Formula & Space group & System & Theory & Remark & Result & experiment \\
\hline
monoclinic HfSe$_{4}$Sn & Cm & - & rVV10 & - & average volume per atom 26.8 Å^3/atom & - \\
rhombohedral RbRhTe$_{2}$ & R3m & - & MS1 & - & calculated band-gap energy 0.74 eV & - \\
cubic IrMgTaZn & F-43m & - & PET-OMAD-S (machine-learned potential) & - & aggregate compressional wave velocity V$_{P}$ 4.454 km/s; transverse elastic wave velocity in the polycrystal 2.113 km/s; Θ$_{D}$ (elastic) 284.5 K & - \\
Mo2SnS6 & P-3m1 & - & r2SCAN+rVV10 & - & mass density 4.750 g/cc; average nearest-neighbor distance ⟨d$_{NN}$⟩ 2.465 angstrom; cell parameter a 3.398 angstrom; unit-cell edge length c 17.58 angstrom; mean distance d$_{avg}$ of the 6 nearest atoms from the Mo site 2.445 angstrom & - \\
tetragonal FeIn$_{3}$ & P4$_{2}$/mnm & using the RuIn$_{3}$ cell parameters & HISS & - & density of states within about 0.4 eV of the Fermi energy 0.302 states/eV per atom; near-E$_{F}$ spin polarization 18.41 %; highest spin magnetic moment among all atomic sites 2.871 μ_B & - \\
Ga2O3 & Pnma & on the lattice of Sc2O3 & DFT (r2SCAN) & - & lowest zone-center optical phonon frequency (negative if imaginary) -184.3 cm-1; direction-averaged n(0) 2.083 & unstrained Ga2O3 (β, C2/m): refractive index 1.95 (at 800 nm, approximate, anisotropy very small) \\
monoclinic Al$_{2}$InP$_{2}$Sb & Cm & - & LAK & doubtful & m$_{e}$* 0.38 m_e & - \\
tetragonal Br$_{4}$Rb$_{2}$Se & I4/mmm & (110) biaxial strain, ε = -1% & DFT (PBEsol) & - & static dielectric constant 6.9 & - \\
tetragonal OsRh$_{2}$Ta & P4/mmm & - & DFT-LDA & - & density of states within about 0.2 eV of the Fermi energy 0.720 states/eV per atom; mean Fermi speed 4.988 10⁵ m/s & - \\
monoclinic ordered SnS$_{0.8}$Te$_{0.2}$ & C2/m & - & PET-OMAD-S (machine-learned potential) & - & lowest zone-center optical phonon frequency (negative if imaginary) 18.12 cm-1 & - \\
tetragonal ordered Sn$_{0.3}$Si$_{0.7}$ & I-4m2 & (001) biaxial strain, ε = -1% & GFN1-xTB (tight binding) & - & energy relative to the unstrained structure 1.697 meV/atom; mean biaxial stress (tension positive) -0.919 GPa & - \\
CdGe3C2 & P3m1 & at 5 GPa & DFT-LDA & - & density of states within about 0.2 eV of the Fermi energy 0.245 states/eV per atom & - \\